Within r²SCAN+D3(BJ), Au2Al2SeS3 (space group Pm) is found to have a ΔEf of -0.79 eV/atom.
Within HSE06, GaAlTe₂Se (space group No. 9) is found to have a calculated density of 4.682 g/cm3, a mean nearest-neighbour distance of 2.465 angstrom, a unit-cell edge length a of 12.53 angstrom, a b lattice parameter of 7.122 angstrom, a lattice constant c of 7.974 angstrom and an interaxial angle β in the conventional cell of 120.8 degrees.
Within PBEsol, ordered Cs₀.₅K₀.₅NaS (space group No. 99) is found to have an incompressibility of 24 GPa.
Within LAK, B₂Al₂N₃As (space group No. 25) (remark: doubtful: it includes the strain energy of another functional's geometry) is found to have a ΔEf of -0.49 eV/atom.
Within r2SCAN, ordered Sn₀.₅Ge₀.₅Te (space group No. 123) is found to have a volume of 29.5 Å³/atom.
Within r2SCAN, the titanium gallium boride Ti₂GaB₃ (space group No. 44) (remark: doubtful: the cell and its end members may not have kept one structure) is found to have a mixing enthalpy with respect to P6/mmm TiB₂ and P6/mmm TiGa₂ of 316.0 meV per atom.
Within PBEsol, Ni₂AuCd intermetallic (space group No. 123) is found to have a ΔEf of 0.02 eV/atom.
ordered Hf₀.₇₅Ti₀.₂₅N (space group No. 65) was studied in LDA, where its volume equals 10.7 Å³/atom.
zinc-blende magnesium selenide (space group No. 216) (-0.8% equibiaxial strain in (001)) was studied in PBEsol, where its calculated smallest direct gap equals 2.518 eV. In the lab, unstrained MgSe (zinc blende, F-43m) shows a band gap of 4.05 eV (300 K).
AlTlBi2 (space group I-42d) was studied in r²SCAN+SOC, where its ΔEf equals 0.09 eV/atom.
Within HSE06, Sc2Y (space group P6/mmm) is found to have a density of states within about 0.2 eV of the Fermi energy of 1.437 states/eV per atom and a mean carrier speed at the Fermi energy of 2.379 10⁵ m/s.
HgAlTlSnBr₄ (space group No. 8) was studied in r2SCAN (remark: doubtful: it includes the strain energy of another functional's geometry), where its ΔEf equals -0.69 eV/atom.
Within PET-OMat-S (machine-learned potential), the indium thallium aluminum antimonide In₂TlAl₂Sb₅ (space group No. 44) (under 1.5 GPa pressure) (remark: without LO-TO splitting) is found to have a highest Γ-point phonon frequency of 306 1/cm.
Within PBEsol, the manganese iron oxide MnFeO₃ (space group No. 146) is found to have a degree of spin polarisation around EF of -5.24 %, a Voigt–Reuss–Hill shear modulus of 65.48 GPa, a Young's modulus (Voigt–Reuss–Hill average) of 170.2 GPa, a maximum local spin moment of 3.361 μB, a Poisson's ratio νH in the Hill approximation of 0.300 and a longitudinal acoustic velocity (polycrystalline average) of 6.417 km/s.
the yttrium palladium telluride YPd₅Te (space group No. 123) was studied in PET-OMat-S (machine-learned potential), where its ΔEf equals -0.64 eV/atom.
NiCo₂Cd₃ intermetallic (space group No. 123) (cell parameters taken from NiCo₂Al₃) was studied in PBEsol+SOC, where its density of states within about 0.2 eV of the Fermi energy equals 0.959 states/eV per atom, its maximum local spin moment equals 0.240 μB and its highest atom-resolved orbital moment mL in absolute value equals 0.010 μB.
LaHI₂ (space group No. 194) was studied in rVV10, where its second-order elastic constant C13 equals 11.06 GPa, its second-order elastic constant C33 equals 34.94 GPa, its second-order elastic constant C44 equals 9.22 GPa and its Poisson's ratio νH in the Hill approximation equals 0.252.
Within PBEsol, Nb₂Pd₃ intermetallic (space group No. 71) (ε_[010] = -1.5%, uniaxial) is found to have a density of states within about 0.2 eV of the Fermi energy of 0.705 states/eV per atom, an E_strained − E_unstrained of 1.817 meV per atom and a σ (uniaxial, tension positive) of -2.634 GPa.
the calcium strontium zinc nitride CaSrZnN₂ (space group No. 107) was studied in PBEsol, where its lowest zone-center optical phonon frequency (negative if imaginary) equals 120.4 1/cm, its mean phonon thermal conductivity κph at a temperature of 300 K equals 4.357 W m⁻¹ K⁻¹, its phonon thermal conductivity perpendicular to the c-axis at room temperature equals 4.244 W m⁻¹ K⁻¹, its κph ∥ c at room temperature equals 4.583 W m⁻¹ K⁻¹ and its κl,avg (300 K, no isotope scattering) equals 4.424 W m⁻¹ K⁻¹.
Fe₃Al (triiron aluminide) (space group No. 225) (+1.2% equibiaxial strain in (111)) was studied in PBEsol, where its density of states within about 0.2 eV of the Fermi energy equals 0.891 states/eV per atom, its mean carrier speed at the Fermi energy equals 2.420 10⁵ m/s, its degree of spin polarisation around EF equals -40.79 %, its maximum local spin moment equals 2.384 μB, its E_strained − E_unstrained equals 4.171 meV per atom and its average in-plane stress (tensile positive) equals 5.076 GPa. As measured, unstrained Fe3Al (Fm-3m) has an ordered moment of 2.2 μB (for Fe, Fe_I site with eight Fe neighbours, ordered compound).
the strontium titanium zirconium oxide Sr₃Ti₂ZrO₉ (space group No. 164) was studied in rigid-ion Morse (force field), where its volume equals 12.8 Å³/atom.
Within TPSSh, CuInSTe (space group No. 24) is found to have a calculated smallest direct gap of 0.539 eV.
Ti2ZnN (space group C2/m) was studied in PBEsol, where its calculated VBM–CBM gap equals 0.00 eV.
Within r2SCAN, HfTiAg (space group P4/nmm) (remark: without LO-TO splitting) is found to have a highest Γ-point phonon frequency of 293 1/cm.